Simulation summary

(101) surface of α-cristobalite SiO$_{2}$ with 4.9 Q³ silanols/nm², band of the C-H stretch of CH3 bonded to N (mixed with the antisymmetric C-H stretch of CH3 bonded to N; the higher in wavenumber of 2 such; one mode per cell) at the reacting site after the step La-O-H* + Hf(NMe2)4 → La-O-Hf(NMe2)3* + HNMe2 (earlier: LaCp3 binds at O-H and loses Cp as CpH, then H2O replaces the grafted group's Cp with OH, releasing CpH (twice)), in-plane cell area of 1.6 nm² by DFT-PBEsol (remark: not checked against measurements; another conformer than in r2SCAN+rVV10; other bonds also changed, which the equation doesn't show; the product may have lower forms) -> per-cell infrared absorption intensity for light polarized normal to the surface 20 km/mol
hydroxylated ($\bar{1}$11) face of monoclinic-phase HfO$_{2}$ with singly coordinated OH at 2.3 nm⁻² and bridging OH at 2.3 nm⁻², band of the symmetric C-H stretch of CH2 bonded to C and Ga (one mode per cell) at the reacting site after the step O-H* + GaEt3 → O-GaEt2* + C2H6, in-plane cell area of 1.3 nm² by DFT-PBEsol (remark: not checked against measurements; the product may have lower forms; rough, from few k-points) -> infrared band strength per cell, summed over the two in-plane axes 28 km/mol
amorphous InGaZnO$_{4}$ with 6.9 OH/nm², band of the twist of SiH2 bonded to N and O (one mode per cell) at the reacting site before the step O-H* + O-SiH2(NEt2)* → (O)2SiH2* + HNEt2 (earlier: SiH2(NEt2)2 binds at O-H and loses NEt2 as HNEt2), in-plane cell area of 1.2 nm² by r²SCAN+rVV10 (remark: not checked against measurements; one small patch, and a learned potential made the glass) -> per-cell infrared absorption intensity for light polarized normal to the surface 0.8 km/mol
β-Si$_{3}$N$_{4}$(0001) with 6.0 NH$_{2}$/nm² and 6.0 NH/nm², band of the wag of NH2 bonded to Ru and Si (mixed with the twist of NH2 bonded to Ru and Si; one mode per cell) at the reacting site after the step Ru(chd)(CO)3 → Ru(chd)(CO)2* + CO (chd = 1,3-cyclohexadiene), in-plane cell area of 1.5 nm² by rev-vdW-DF2 (remark: not checked against measurements; the product may have lower forms) -> per-cell infrared absorption intensity for light polarized normal to the surface 51 km/mol
H-terminated Si(110) (apart from the reaction site), band of the Si-H stretch of SiH bonded to three Si (2 modes per cell) at the reacting site after the step Br* + H* → HBr(g) (at two bonded surface atoms (Ge-Br and Ge-H)), in-plane cell area of 1.3 nm² by r²SCAN+rVV10 (remark: not checked against measurements; the product may have lower forms) -> per-cell infrared absorption intensity for light polarized normal to the surface 26 km/mol
hydroxylated (0001) surface of α-Al$_{2}$O$_{3}$ at a bridging OH coverage of 15.3 nm⁻², band of the bend of OH bonded to two Al and Zn (the 2nd highest in wavenumber of 3 such; one mode per cell) at the reacting site after the step O-SiMe3* + ZnEt2 → O-ZnEt* + SiMe3Et (earlier: SiMe3(NMe2) binds at O-H and loses NMe2 as HNMe2), in-plane cell area of 1.4 nm² by rev-vdW-DF2 (remark: not checked against measurements; the product may have lower forms) -> per-cell infrared absorption intensity for light polarized normal to the surface 31 km/mol
clean Ir(111), band of the symmetric C-H stretch of CH3 bonded to Ir (one mode per cell) at the reacting site after the step Pt(MeCp)Me3 → Pt(MeCp)Me2* + Me*, in-plane cell area of 1.0 nm² by rev-vdW-DF2 (remark: not checked against measurements; other bonds also changed, which the equation doesn't show; the product may have lower forms) -> per-cell infrared absorption intensity for light polarized normal to the surface 3.0 km/mol
bare Ru(0001), band of the in-plane vibration of H bonded to three Ru (the higher in wavenumber of 2 such; one mode per cell) at the reacting site before the step C5H5* + H* → CpH (earlier: CpH dissociates at a bond to H), 1.0 nm² cell by rev-vdW-DF2 (remark: not checked against measurements) -> per-cell infrared absorption intensity for light polarized normal to the surface 0.2 km/mol
Ge(111), with one H on each top Ge atom, band of the Ge-H stretch of GeH bonded to three Ge (the higher in wavenumber of 2 such; 2 modes per cell) at the reacting site after the step Ge-H* + SiMe3(NMe2) → Ge-SiMe3* + HNMe2, 1.2 nm² cell by DFT-PBEsol (remark: not checked against measurements; the product may have lower forms) -> per-cell infrared absorption intensity for light polarized normal to the surface 36 km/mol
Si$_{0.5}$Ge$_{0.5}$(100), with OH on each dimer's Si and H on its Ge, on alternate sides of the row, band of the O-H stretch of OH bonded to Si (4 modes per cell), in-plane cell area of 1.2 nm² by r²SCAN+rVV10 (remark: not checked against measurements; one random arrangement of the alloy) -> per-cell infrared absorption intensity for light polarized normal to the surface 70 km/mol
hydroxylated hexagonal La2O3(0001), with 10.0 OH per nm², band of the O-H stretch of weakly hydrogen-bonded OH bonded to three La (the lower in wavenumber of 2 such; one mode per cell), 1.2 nm² cell by rev-vdW-DF2 (remark: not checked against measurements; one of several forms of this termination) -> per-cell infrared absorption intensity for light polarized normal to the surface 6.0 km/mol